First-principles data

Crystal, Symmetry, Case, Method, Remark, top zone-centre optical mode [cm^-1]
cubic GaMn, "P2₁3, cubic", -, PET-OMat-S (machine-learned potential), without LO-TO splitting, 263
rhombohedral GaIn₃LuN₅, "R3m, rhombohedral", -, HSE06, without LO-TO splitting, 685
hexagonal AlC₂, "P6/mmm, hexagonal", using the AlB₂ cell parameters, HISS, without LO-TO splitting, 372
tetragonal Ga₃Ca₂Sr, "P4/mmm, tetragonal", -, PBEsol, without LO-TO splitting, 185
orthorhombic GaZnScMg, "Pmmm, orthorhombic", -, PBEsol, without LO-TO splitting, 277
trigonal Al₂TiSr₃O₉, "P3̄m1, trigonal", "+1% equibiaxial strain in (0001), other strain components zero", MACE-MPA-0 (machine-learned potential), without LO-TO splitting, 650
rhombohedral Al₃In₂P₄Sb, "R3m, rhombohedral", -, HSE06, without LO-TO splitting, 452
cubic IrMnTaTi, "F4̄3m, cubic", -, PBEsol, without LO-TO splitting, 242
orthorhombic Zn₅HgSe₆, "C222, orthorhombic", -, PBEsol, without LO-TO splitting, 227
tetragonal CuCa₂O₂F₂, "I4/mmm, tetragonal", -, LDA, without LO-TO splitting, 738
hexagonal Mo₂BP, "P6₃/mmc, hexagonal", -, PBEsol, without LO-TO splitting, 630
tetragonal Pt₃Nb₂Ta, "P4/mmm, tetragonal", -, SG4, without LO-TO splitting, 227
alpha-MgCl2, R-3m, +1.8% shear strain between [1-100] and [11-20], SevenNet-l3i5+D3(BJ) (machine-learned potential), without LO-TO splitting, 332
rhombohedral Cd₂HgS₂Se, "R3m, rhombohedral", using the HgMg₂S₂Se cell parameters, PET-OMAD-S (machine-learned potential), without LO-TO splitting, 300
cubic SnZn₃O, "Pm3̄m, cubic", -, r2SCAN, without LO-TO splitting, 247
tetragonal Ru₂LaSiAs, "I4mm, tetragonal", -, HSE06, without LO-TO splitting, 377
tetragonal tungsten digermanide, "I4/mmm, tetragonal", "uniaxial ε_[110] = +1%, ε_⊥ = 0", r2SCAN, without LO-TO splitting, 270
tetragonal GaCu₂BTe₄, "I4̄, tetragonal", "ε_[100] = -1%, uniaxial", PBEsol, without LO-TO splitting, 494
HfRh2Pd, P4/mmm, -, PET-OMAD-S (machine-learned potential), without LO-TO splitting, 215
tetragonal Zn₃AuPt₂, "P4/mmm, tetragonal", -, AM05, without LO-TO splitting, 228
orthorhombic VAg₂BaS₄, "I222, orthorhombic", -, MACE-MPA-0 (machine-learned potential), without LO-TO splitting, 349
Ag3Ge, Pm-3m, -, r2SCAN, without LO-TO splitting, 151
L12 Pt₃Fe, "Pm3̄m, cubic", "ε_[110] = +3%, uniaxial", PBEsol, not the ground state; without LO-TO splitting, 193
orthorhombic Ag₂CsCl₃, "Immm, orthorhombic", -, PBEsol, without LO-TO splitting, 233
orthorhombic Pd₂Sc, "Fddd, orthorhombic", -, PBEsol, without LO-TO splitting, 233
monoclinic Zn₃CdSe₂STe, "Cm, monoclinic", -, r2SCAN, without LO-TO splitting, 269
cubic copper(I) tetracyanoborate, "P4̄3m, cubic", "biaxial ε_∥ = -2.4%, (111) plane", r2SCAN, without LO-TO splitting, 2322
CV2, P-3m1, +2.4% uniaxial strain along [11-20], HISS, "doubtful: the cells may differ in a second way, such as a distortion that only some of them made, so their differences needn't come from the stated change; without LO-TO splitting", 761
cubic PdLaSb, "F4̄3m, cubic", -, r2SCAN, without LO-TO splitting, 143
triclinic CuSc₃O₆, "P1̄, triclinic", "+3% equibiaxial strain in (010), other strain components zero", PBEsol, without LO-TO splitting, 631
rhombohedral In₇P₆Sb, "R3m, rhombohedral", under +3% shear between [11̄00] and [112̄0], r2SCAN, without LO-TO splitting, 329
orthorhombic LaScO3, Pnma, -0.8% biaxial strain in the (001) plane, PBEsol, without LO-TO splitting, 671